optB86b-vdW run on orthorhombic CrMo2Ir6Zn3 in Cmmm, orthorhombic (remark: doubtful: it includes the strain energy of another functional's geometry) finished: enthalpy of mixing ΔH_mix from the P4/mmm end members MoIr2Zn and CrIr2Zn = 7.836 meV/atom